Computed values

tetragonal Cs<sub>2</sub>Rb<sub>2</sub>OAt<sub>2</sub> (space group No. 139) / SG4 (remark: doubtful) / m<sub>h</sub>* (harmonic average over directions) 1.491 m₀
tetragonal Ti<sub>4</sub>RuCu<sub>3</sub> (space group No. 99) / PBEsol+DMFT / maximum PM-phase persistent d-shell moment 0.192 Bohr magnetons / instantaneous d-shell moment (maximum over sites) 1.678 Bohr magnetons / effective mass enhancement 1.161
TiSiC2 (space group R3m), at 3 GPa / PET-OMAD-S (machine-learned potential) / volume 11.5 Å3/atom
monoclinic ordered In<sub>0.5</sub>Al<sub>0.5</sub>Se (space group No. 9) / DFT (PBEsol) / electron band mass 0.26 m₀
orthorhombic TiSe<sub>2</sub> (space group No. 60), -2.4% biaxial strain in the (001) plane, other dimensions held / GFN1-xTB (tight binding) (remark: doubtful: it relaxed to a cell whose proportions differ from the given one's by over 8%) / lowest zone-center optical phonon frequency (negative if imaginary) 68.52 1/cm
tetragonal Hf<sub>3</sub>Pd (space group No. 123) / r2SCAN meta-GGA / DOS near E<sub>F</sub> (about ±0.2 eV) 0.903 states/eV per atom / average Fermi velocity 3.148 10⁵ m/s / orientationally averaged unscreened plasma frequency 3.921 eV / Drude plasma frequency for light polarized in the basal plane 4.005 eV / c-axis unscreened plasma energy 3.746 eV / bulk resistivity × MFP, directional mean 12.68 10⁻¹⁶ Ω m²
tetragonal Al<sub>2</sub>Pd<sub>3</sub>Zn (space group No. 123), on the lattice of Mg2Pd3Zn / N12 (remark: without LO-TO splitting) / highest-frequency Γ mode without LO–TO splitting 249 1/cm
monoclinic ordered In<sub>0.5</sub>Al<sub>0.5</sub>GaO<sub>3</sub> (space group No. 8) / r2SCAN meta-GGA (remark: without LO-TO splitting) / highest-frequency Γ mode without LO–TO splitting 753 1/cm
hexagonal Y<sub>5</sub>Mg (space group No. 187) / DFT (PBEsol) / DOS near E<sub>F</sub> (about ±0.2 eV) 1.657 states/eV per atom / G<sub>H</sub> 20.21 GPa / Young's modulus (Voigt–Reuss–Hill average) 51.86 GPa / C<sub>11</sub> 64.20 GPa / C<sub>12</sub> 25.20 GPa / C<sub>13</sub> 26.51 GPa
orthorhombic TiNb<sub>2</sub>WP<sub>4</sub> (space group No. 25) / r2SCAN meta-GGA (remark: doubtful) / electrical resistivity at 300 K 47.2 μΩ·cm
tetragonal Li<sub>2</sub>HgS<sub>2</sub> (space group No. 139) / DFT (PBEsol) / lowest zone-center optical phonon frequency (negative if imaginary) -51.62 1/cm
NaGaSe2 (space group I-42d) / r2SCAN meta-GGA (remark: without LO-TO splitting) / highest-frequency Γ mode without LO–TO splitting 255 1/cm
antifluorite Mg<sub>2</sub>C, -1.5% biaxial strain in the (001) plane / BLYP / lowest zone-center optical phonon frequency (negative if imaginary) 356.0 1/cm / average high-frequency dielectric constant 8.243 / long-wavelength refractive index n<sub>∞</sub> averaged over polarisation directions 2.871 / birefringence (n<sub>e</sub> − n<sub>o</sub>) 0.005
tetragonal CdY<sub>2</sub>Ag (space group No. 123), on the lattice of MgY2Ag / r2SCAN meta-GGA / average nearest-neighbor distance 3.194 angstrom / mean Cd-site bond distance (CN = 14) 3.457 angstrom
orthorhombic ordered In<sub>0.5</sub>Ga<sub>0.5</sub>P<sub>0.75</sub>As<sub>0.25</sub> (space group No. 35), on the lattice of In2Ga2P3Sb / HISS+SOC / theoretical energy band gap 1.36 eV
rhombohedral Cd<sub>7</sub>Se<sub>3</sub>Te<sub>4</sub> (space group No. 160), on the lattice of Hg7Se3Te4 / DFT (PBEsol) / lowest zone-center optical phonon frequency (negative if imaginary) 17.18 1/cm
WC-type MoN (space group No. 187) / DFT (PBEsol) / θ<sub>D</sub> from elastic constants 695.2 K
trigonal ordered Hf<sub>0.5</sub>Zr<sub>0.5</sub>Se<sub>1.5</sub>Te<sub>0.5</sub> (space group No. 156), -1.5% uniaxial strain along [1-100] / r²SCAN+D3(BJ) / volume 26.5 Å3/atom
Bi3O4I (space group P4/mmm) / r2SCAN meta-GGA / unit-cell parameter a 3.979 angstrom / unit-cell parameter c 9.757 angstrom / theoretical density 8.792 g cm⁻³ / average nearest-neighbor distance 2.457 angstrom
rhombohedral HfZrAsN (space group No. 160) / N12 / volume 14.9 Å3/atom
tetragonal Zr<sub>6</sub>WPt (space group No. 139), at 1.5 GPa / r2SCAN meta-GGA (remark: without LO-TO splitting) / highest-frequency Γ mode without LO–TO splitting 206 1/cm
rhombohedral SnGe<sub>2</sub>C (space group No. 160) / DFT-LDA (remark: without LO-TO splitting) / highest-frequency Γ mode without LO–TO splitting 612 1/cm
orthorhombic MgBe<sub>3</sub>S<sub>2</sub>Te<sub>2</sub> (space group No. 38) / r2SCAN meta-GGA / m<sub>h</sub>* (harmonic average over directions) 0.455 m₀
tetragonal La<sub>2</sub>NiP<sub>2</sub> (space group No. 139) / HSE12s / DOS near E<sub>F</sub> (about ±0.2 eV) 0.139 states/eV per atom